{"formula": "RhMg2", "sg": "Cmcm", "xc": "r2SCAN", "DOS within ~0.2 eV of E_F [states/eV per atom]": 0.271}
{"formula": "Pt2Nb", "sg": "Immm", "case": "(100) surface, 5.6 Å film", "xc": "r2SCAN", "DOS within ~0.2 eV of E_F [states/eV per atom]": 1.023}
{"formula": "RhTi5Sb2", "sg": "I4/mcm", "case": "(101) surface, 11.5 Å film", "xc": "HSE06", "DOS within ~0.2 eV of E_F [states/eV per atom]": 0.655}
{"formula": "TiSc4N4", "sg": "I4/m", "case": "(100) surface, 10.4 Å film", "xc": "WC", "DOS within ~0.2 eV of E_F [states/eV per atom]": 0.440}
{"formula": "Ru2WTi3", "case": "(110)-oriented film, about 9 Å thick, with Pt for the outermost Ru", "xc": "PBEsol", "DOS within ~0.2 eV of E_F [states/eV per atom]": 1.019}
{"formula": "AuTa2", "sg": "Fmmm", "case": "(100) surface, 9.1 Å film", "xc": "HSE06", "DOS within ~0.2 eV of E_F [states/eV per atom]": 0.649}
{"formula": "Sn4Cu2Ni", "sg": "C2/m", "case": "(010) surface, 8.2 Å film", "xc": "r2SCAN+rVV10", "remark": "doubtful", "DOS within ~0.2 eV of E_F [states/eV per atom]": 0.475}
{"formula": "Bi2In2Ba2P", "sg": "C2/m", "case": "(010) surface, 10.8 Å film", "xc": "HSE06", "remark": "doubtful", "DOS within ~0.2 eV of E_F [states/eV per atom]": 0.248}